Calculated properties

[PBEsol on HSE06 geometries] rutile SnO2, vacancy–Sb complex (Vac_Sn–Sb_Sn), charge -2, spin 1/2, about C1 symmetry, nucleus: Sn with 6 O at 2.04 to 2.09 Å, 3.98 Å from the atom with the most spin (remark: not fully relaxed; the isotropic part lacks core polarization): isotropic ¹¹⁹Sn hyperfine coupling constant A_iso = 35.0 MHz, anisotropic ¹¹⁹Sn hyperfine coupling constant b (A∥ = a + 2b) = -0.38 MHz